Within transition-state theory on HSE06-D3(BJ)//r2SCAN+rVV10, the reaction In-O-H* + InMe3 → In-O-InMe2* + CH4 (next cycle's ligand exchange; following O-H* + InMe3 → O-InMe2* + CH4 and then O-InMe2* + H2O → O-InMe(OH)* + CH4 and then O-InMe(OH)* + H2O → O-In(OH)2* + CH4; the grafted In is bonded to one O and one OH of the surface) on hydroxylated α-cristobalite SiO₂(101) (single silanols, 4.9 OH/nm²) (A_cell = 1.63 nm²) (remark: r2SCAN+rVV10 missed its lab check on barriers; the reference surface relaxed to a lower form; the starting fragment isn't quite the equation's) is found to have a log10 of the rate of crossing the barrier in s⁻¹ (from the gas at 1 Torr, per free site, 100 °C) of 0.3, a log10 of the rate of crossing the barrier in s⁻¹ (from the gas at 1 Torr, per free site, 200 °C) of 0.1, a log10 of the rate of crossing the barrier in s⁻¹ (from the gas at 1 Torr, per free site, 300 °C) of -0.1, a log10 of the rate of crossing the barrier in s⁻¹ (from the gas at 1 Torr, per free site, 400 °C) of -0.1, a log10 of the rate constant of crossing the barrier in s⁻¹ (from the adsorbed state, 100 °C) of 2.4 and a log10 of the rate constant of crossing the barrier in s⁻¹ (from the adsorbed state, 200 °C) of 4.4.
The reaction GeH3CH3(g) → GeH2CH3* + H* (dissociative adsorption; GeH2CH3 goes to the Ge rest atom and H to the Ge adatom) at an adatom and the nearest rest atom (bare Ge and bare Ge) on clean Ge(111)-2×2 with adatoms (1.66 nm² cell) was studied in transition-state theory on RPBE//r2SCAN+rVV10 (remark: r2SCAN+rVV10 missed its lab check on barriers; a lower path may exist), where its log10 of the rate of crossing the barrier in s⁻¹ (from the gas at 1 Torr, per free site, 300 °C) equals -9.2, its log10 of the rate of crossing the barrier in s⁻¹ (from the gas at 1 Torr, per free site, 400 °C) equals -7.6 and its log10 of the rate of crossing the barrier in s⁻¹ (from the gas at 1 Torr, per free site, 500 °C) equals -6.4.